At the DFT-r2SCAN level, grain boundary diffusion of In along the Σ5 (310)[001] symmetric tilt grain boundary in fcc Rh (remark: this method missed its lab check) shows a relative energy of substitutional In, referenced to the most stable In state there of 0.00 eV, an energy difference between the substitutional In–vacancy pair on Rh sites and the most stable state of In there of 0.97 eV and an In interstitial(cy) energy relative to the In ground-state configuration there of 0.93 eV.